First-principles data

r2SCAN meta-GGA run on SiO2 (space group P6_322) finished: electron effective mass in the ab plane = 0.58 m_0, effective mass of electrons along the crystallographic c axis = 0.58 m_0; vs measured: SiO2 (amorphous): electron mass 0.5 m_e (film, tunnelling effective mass, thermally grown thin oxide, Fowler-Nordheim tunnelling)
r²SCAN+rVV10 run on Cs2Ge3Cl8 (space group C2/m) finished: electron effective mass along the b axis = 0.60 m_0, effective mass of electrons along the crystallographic c axis = 2.7 m_0
r2SCAN meta-GGA run on ReMoCs3O8 (space group R3m) finished: electron effective mass in the ab plane = 22 m_0, effective mass of electrons along the crystallographic c axis = 38 m_0
r²SCAN+U run on Fe2Ra2RbF9 (space group P1) finished: me* at 7° from [1−10] = 8.9 m_0, me* at 10° from [110] = 12 m_0, electron effective mass in a direction tilted 12 degrees from the perpendicular to the ab plane = 17 m_0